We ran DFT (PBEsol) on a single Au adatom on V(110) and found that its shortest distance to an V atom at the most stable adsorption site is 2.53 Å, its vertical distance above the outermost atom of the clean surface, at the minimum-energy site is 2.00 Å, its net Bader charge at the lowest-energy adsorption site is -0.69 e and its size of the adatom's Hirshfeld spin moment at its lowest-energy binding site is 0.00 μB.